Computed values

With r2SCAN ΔSCF, we obtain for an O atom (bonded to 3 Zr at 2.08 to 2.24 Å and 1 La at 2.34 Å; bonded to the added La; 4.6 Å into the monoclinic ZrO2(010) from the electrode's outer plane) at La on Zr's site (2.8 Å into the monoclinic ZrO2(010) from the electrode's outer plane) in a stack of O-enriched TiN(001)/monoclinic ZrO2(010)/TiN(001) heterostructure (O excess of 5.5 nm⁻²) (remark: atoms' shifts narrowly missed their lab check; one small model of the interface; includes a wider rearrangement of the stack; the shift's zero is unsure by a few tenths of an eV) an O 1s core-level shift relative to the mean binding energy 3 to 5.5 Å from the metal in defect-free monoclinic ZrO2(010) of 0.01 eV.
Calculations on an O atom (bonded to 1 In and 3 Zn; to 2 In and 2 Zn without the defect; 2.86 Å from the defect) at an O vacancy holding one H (charge -1; as H on metal; the missing O was bonded to 3 In and 1 Ga; nearest metals Ga at 2.0 Å, In at 2.2 Å, In at 2.3 Å, In at 2.7 Å and In at 3.0 Å) in low-density amorphous structure of InGaZnO4 at 5.53 grams per cubic centimetre with LAK on r2SCAN geometries (remark: such values missed their lab check; a learned potential made the glass; metals trap two of the electrons, and in HSE06 such forms are almost never as stable as charge +1) yield a C_Q(¹⁷O) of 3.22 MHz.
Calculations on an O atom (bonded to 2 In and 1 Ga at 1.83 to 2.21 Å) in amorphous InGaZnO_x (In/Ga/Zn molar ratio 3/1/2) (no defects, quench #4) with r2SCAN with semicore states (remark: such values missed their lab check; a learned potential made the glass) yield a C_Q(¹⁷O) of 5.02 MHz.
With RPBE, we obtain for a single adatom of Ru on the Ir(111) substrate capped with one pseudomorphic Rh layer (remark: the same calculation in r2SCAN+rVV10 missed its lab check on metal adatoms; the added element's arrangement is assumed) an E_ads (vs. isolated atom, negative = bound) of -3.917 eV.